Q: What does HSE06 give for CaZrB$_2$O$_6$ (R$\bar{3}$, no. 148)?
A: The calculated band gap is 6.29 eV.

Task: estimate the r2SCAN result for the (100) IrRhP surface (F$\bar{4}$3m, no. 216).
Answer: surface energy 1.98 J/m²

Q: What does Boltzmann equation in PET-MAD, on a structure that the potential relaxed and DFT didn't give for Pd$_2$Be$_5$HgTe$_8$ (P$\bar{4}$m2, no. 115) (temperature: 300)?
A: The share of the lattice thermal conductivity that is tunnelling between modes at 300 K by the Boltzmann equation in a learned potential is 3.52 %, the share of the heat-carrying phonons' scattering that is by four-phonon collisions at 300 K by the Boltzmann equation in a learned potential is 13.3 %, the free path beyond which half of the heat is carried at 300 K by the Boltzmann equation in a learned potential is 24.5 nm, the lattice thermal conductivity along a at 300 K by the Boltzmann equation in a learned potential is 5.70 W/(m K), the lattice thermal conductivity along b at 300 K by the Boltzmann equation in a learned potential is 5.70 W/(m K) and the lattice thermal conductivity along c at 300 K by the Boltzmann equation in a learned potential is 0.73 W/(m K).

Q: What does r2SCAN give for Mg$_7$ScN$_2$ (P$\bar{3}$m1, no. 164)?
A: The bulk modulus is 60 GPa.

Task: estimate the r2SCAN result for In$_3$Zr$_2$Y$_3$ (P6$_3$/mcm, no. 193).
Answer: net moment 0.00 μB per atom

Task: estimate the r2SCAN+rVV10 result for TaMg$_2$N$_2$ (P$\bar{3}$m1, no. 164).
Answer: net moment 0.00 μB per atom

Task: estimate the r2SCAN, from the Fermi surface result for ZrV (Pm-3m).
Answer: mean plasma frequency 3.33 eV

Task: estimate the PBEsol result for the (0001) surface of Ni4Be5Si2 (P-3m1) (no spin).
Answer: surface energy 1.82 J/m²